Task: estimate the r²SCAN result for Sc2Te (space group No. 62).
Answer: F_vib(50 K) 29 meV atom⁻¹, F_vib(100 K) 25 meV atom⁻¹, F_vib(200 K) 6 meV atom⁻¹, F_vib(298 K) -25 meV atom⁻¹, F_vib(600 K) -161 meV atom⁻¹ and F_vib(1000 K) -402 meV atom⁻¹